{"formula": "two-layer MoSSe slab", "xc": "r2SCAN+rVV10", "remark": "this method failed a lab check: work of separation", "work of separation [J/m²]": 0.355}
{"formula": "Pm-3m BaZrO3(110) on I-42d CdGeAs2(101)", "xc": "r2SCAN+rVV10", "work of separation [J/m²]": 0.663, "shortest distance across [Å]": 2.19, "interface dipole [eV]": -0.574}
{"formula": "Fm-3m LaN(100) on Fd-3m La2Hf2O7(110)", "xc": "r2SCAN+rVV10", "work of separation [J/m²]": 1.22, "shortest distance across [Å]": 2.11, "interface dipole [eV]": -0.496}
{"formula": "Sb2S3(100) (Pnma)/ZnO(11-20) (P6_3mc) interface", "xc": "r2SCAN+rVV10", "work of separation [J/m²]": 0.768, "shortest distance across [Å]": 2.08, "interface dipole [eV]": 0.374}